Q: What does r2SCAN+rVV10 and r2SCAN give for hexagonal ordered Sr0.5Ca0.5As in No. 189?
A: The mean longitudinal optical phonon energy is 26 meV.

Q: What does r2SCAN meta-GGA give for NaCuSe in P4/nmm?
A: The mean longitudinal optical phonon energy is 21 meV.